Calculated properties

Crystal	Space group	Functional	Remark	ΔH_mix relative to InCrO2 (R-3m) and InNiO2 (R-3m) [meV per atom]
In3Cr2NiO6	#12	HSE06	not the ground state; doubtful: the reference from which the result counts may be unsound	-8.345